1. 3C-SiC (F-43m), N on C's site next to a vacancy of Si, in its lowest form at each charge: r2SCAN meta-GGA (remark: the spin is unsure; not checked against measurements) lowest principal value of the elastic dipole (positive if it expands the crystal) (charge 0) -3.5 eV, middle principal value of the elastic dipole (positive if it expands the crystal) (charge 0) -1.2 eV, highest principal value of the elastic dipole (positive if it expands the crystal) (charge 0) 6.9 eV
2. theta-Al2O3, N_i, lowest-energy state along the hop path: HSE06 hybrid DFT (remark: not checked against measurements) lowest principal value of the elastic dipole (positive if it expands the crystal) (charge -1, Fermi level at the valence band top) 4.5 eV, middle principal value of the elastic dipole (positive if it expands the crystal) (charge -1, Fermi level at the valence band top) 9.9 eV, highest principal value of the elastic dipole (positive if it expands the crystal) (charge -1, Fermi level at the valence band top) 21.0 eV
3. ferroelectric orthorhombic HfO2, nearest-neighbor La_Hf–F_O pair, ground-state configuration in each charge state: HSE06 hybrid DFT (remark: not checked against measurements) lowest principal value of the elastic dipole (positive if it expands the crystal) (charge 0) 15.8 eV, middle principal value of the elastic dipole (positive if it expands the crystal) (charge 0) 17.0 eV, highest principal value of the elastic dipole (positive if it expands the crystal) (charge 0) 24.6 eV